Computed values

At the vdW-DF3-opt2 level, tetragonal AlHfSe (space group P4/nmm, tetragonal) shows a D(E) averaged from about 0.2 eV below to about 0.2 eV above EF of 0.439 states/eV per atom.

At the HSE06 level, orthorhombic AlNbHf2C4 (space group Pmmm, orthorhombic) shows a D(E) averaged from about 0.2 eV below to about 0.2 eV above EF of 0.097 states/eV per atom.

According to PBEsol, Li3Cu (space group Pmm2) has a D(E) averaged from about 0.2 eV below to about 0.2 eV above EF of 0.400 states/eV per atom, a Fermi-surface average of vF of 7.050 10⁵ m/s, a directionally averaged bare plasma frequency of 6.381 eV and a bulk resistivity × MFP, directional mean of 9.514 10⁻¹⁶ Ω m².

According to PBEsol, V2S3 (space group R-3c) has a D(E) averaged from about 0.2 eV below to about 0.2 eV above EF of 0.494 states/eV per atom.

According to HSE06, AgAuCuSbTe4 (space group P222) (on the lattice of AgAuCuVTe4) has a D(E) averaged from about 0.2 eV below to about 0.2 eV above EF of 0.741 states/eV per atom.

At the MS0 level, tetragonal Fe2Pb2OS2F2 (space group I4/mmm, tetragonal) (at 4 GPa) shows a D(E) averaged from about 0.2 eV below to about 0.2 eV above EF of 0.241 states/eV per atom, a degree of spin polarisation around EF of 48.12 % and a maximum spin magnetic moment on a single atom of 3.442 Bohr magnetons.

At the rSCAN level, tetragonal PdV2 (space group P4/nmm, tetragonal) shows a D(E) averaged from about 0.2 eV below to about 0.2 eV above EF of 0.880 states/eV per atom.

According to vdW-DF2, tetragonal RhRuLaAs2 (space group I-4m2, tetragonal) (on the lattice of CaRuRhAs2) (remark: doubtful: it relaxed to a cell whose proportions differ from the given one's by over 8%) has a D(E) averaged from about 0.2 eV below to about 0.2 eV above EF of 0.653 states/eV per atom.

At the SG4 level, orthorhombic Pt2Ta (space group Cmcm, orthorhombic) (+3% shear strain between [001] and [100]) shows a D(E) averaged from about 0.2 eV below to about 0.2 eV above EF of 0.446 states/eV per atom, a strain energy of 5.029 meV/atom and a τ of 3.415 GPa.

According to revTPSS, monoclinic VMoHf2N2 (space group Pm, monoclinic) has a D(E) averaged from about 0.2 eV below to about 0.2 eV above EF of 0.579 states/eV per atom.

At the optB88-vdW level, Pd2AuZn3 (space group P4/mmm) shows a D(E) averaged from about 0.2 eV below to about 0.2 eV above EF of 0.278 states/eV per atom.

According to PBEsol, hexagonal AuCaAs (space group P-6m2, hexagonal) (+1.5% uniaxial strain along [1-100]) has a D(E) averaged from about 0.2 eV below to about 0.2 eV above EF of 0.295 states/eV per atom, a Fermi-surface average of vF of 4.531 10⁵ m/s, a strain energy of 1.377 meV/atom and a uniaxial tensile stress (negative in compression) of 1.316 GPa.

At the rVV10 level, monoclinic FeC2N2SeS (space group Cm, monoclinic) (remark: not the ground state) shows a D(E) averaged from about 0.2 eV below to about 0.2 eV above EF of 0.422 states/eV per atom, a degree of spin polarisation around EF of -88.41 % and a maximum spin magnetic moment on a single atom of 3.206 Bohr magnetons.

At the MS-B86bl level, monoclinic Pd2ScMg2 (space group C2/m, monoclinic) (-0.8% uniaxial strain along [001]) shows a D(E) averaged from about 0.2 eV below to about 0.2 eV above EF of 0.487 states/eV per atom, a strain energy of 0.397 meV/atom and a uniaxial tensile stress (negative in compression) of -0.307 GPa.

At the HSE06 level, rhombohedral Be3HgS3Te (space group R3m, rhombohedral) shows a D(E) averaged from about 0.2 eV below to about 0.2 eV above EF of 0.145 states/eV per atom.

At the HSE12s level, FeCd2Ag (space group P4/mmm) (+1% biaxial strain in the (001) plane) shows a D(E) averaged from about 0.2 eV below to about 0.2 eV above EF of 0.295 states/eV per atom, a degree of spin polarisation around EF of -27.18 % and a maximum spin magnetic moment on a single atom of 3.640 Bohr magnetons.

At the PBEsol level, cubic Al2Ru (space group Fm-3m, cubic) shows a D(E) averaged from about 0.2 eV below to about 0.2 eV above EF of 0.411 states/eV per atom and a Fermi-surface average of vF of 7.604 10⁵ m/s.

At the vdW-DF2 level, TiIrPdCu (space group F-43m) shows a D(E) averaged from about 0.2 eV below to about 0.2 eV above EF of 0.400 states/eV per atom and a Fermi-surface average of vF of 3.525 10⁵ m/s.

At the LDA level, cubic V3Ti (space group Fm-3m, cubic) shows a D(E) averaged from about 0.2 eV below to about 0.2 eV above EF of 2.007 states/eV per atom and a Fermi-surface average of vF of 3.233 10⁵ m/s.

At the r2SCAN level, monoclinic PtSi3C3Sn (space group Pm, monoclinic) shows a D(E) averaged from about 0.2 eV below to about 0.2 eV above EF of 0.177 states/eV per atom.

At the r2SCAN level, tetragonal GaAgZr4 (space group I422, tetragonal) (-1.6% uniaxial strain along [100]) shows a D(E) averaged from about 0.2 eV below to about 0.2 eV above EF of 1.059 states/eV per atom, a strain energy of 1.545 meV/atom and a uniaxial tensile stress (negative in compression) of -1.258 GPa.

At the r2SCAN level, tetragonal Au4AgMg2 (space group I4/mmm, tetragonal) shows a D(E) averaged from about 0.2 eV below to about 0.2 eV above EF of 0.320 states/eV per atom.

At the WC level, cubic NiSiGe (space group F-43m, cubic) (on the lattice of NiAlGe) shows a D(E) averaged from about 0.2 eV below to about 0.2 eV above EF of 0.342 states/eV per atom, a Fermi-surface average of vF of 7.488 10⁵ m/s and a maximum spin magnetic moment on a single atom of 0.000 Bohr magnetons.

According to MS-B86bl, C15 Cr2Nb (space group Fd-3m, cubic) (-1.6% uniaxial strain along [001]) has a D(E) averaged from about 0.2 eV below to about 0.2 eV above EF of 1.052 states/eV per atom, a strain energy of 0.754 meV/atom and a uniaxial tensile stress (negative in compression) of -1.097 GPa.

At the HISS level, tetragonal AlCuCo (space group I4mm, tetragonal) (-3.6% uniaxial strain along [110], other dimensions held) shows a D(E) averaged from about 0.2 eV below to about 0.2 eV above EF of 0.254 states/eV per atom and a Fermi-surface average of vF of 7.989 10⁵ m/s.

According to HSE06, rhombohedral InY2N (space group R-3m, rhombohedral) has a D(E) averaged from about 0.2 eV below to about 0.2 eV above EF of 0.417 states/eV per atom and a Fermi-surface average of vF of 5.911 10⁵ m/s.

According to HISS, HfAu3S4 (space group P-43m) has a D(E) averaged from about 0.2 eV below to about 0.2 eV above EF of 0.695 states/eV per atom.

At the PBEsol level, cubic SnFeRuZr (space group F-43m, cubic) (+2.4% uniaxial strain along [110]) shows a D(E) averaged from about 0.2 eV below to about 0.2 eV above EF of 0.175 states/eV per atom, a Fermi-surface average of vF of 2.017 10⁵ m/s, a strain energy of 7.157 meV/atom and a uniaxial tensile stress (negative in compression) of 6.066 GPa.

According to rev-vdW-DF2, orthorhombic SnAg3 has a D(E) averaged from about 0.2 eV below to about 0.2 eV above EF of 0.267 states/eV per atom.

At the HSE06 level, tetragonal In2CoSc3 (space group P4/mmm, tetragonal) shows a D(E) averaged from about 0.2 eV below to about 0.2 eV above EF of 0.269 states/eV per atom, a degree of spin polarisation around EF of 7.29 %, a G_Hill of 50.31 GPa, an E_VRH of 124.5 GPa, an elastic stiffness constant C11 of 123.1 GPa and an elastic stiffness constant C12 of 56.41 GPa.

According to HSE06, rhombohedral CuPt3Y2 (space group R-3m, rhombohedral) (on the lattice of Y2Ru3Cu) has a D(E) averaged from about 0.2 eV below to about 0.2 eV above EF of 0.473 states/eV per atom.

At the PBEsol level, tetragonal Pt2MgBaSi (space group I-4m2, tetragonal) shows a D(E) averaged from about 0.2 eV below to about 0.2 eV above EF of 0.542 states/eV per atom, a G_Hill of 21.98 GPa, an E_VRH of 61.02 GPa, an elastic stiffness constant C11 of 112.8 GPa, an elastic stiffness constant C12 of 76.55 GPa and an elastic stiffness constant C13 of 79.82 GPa.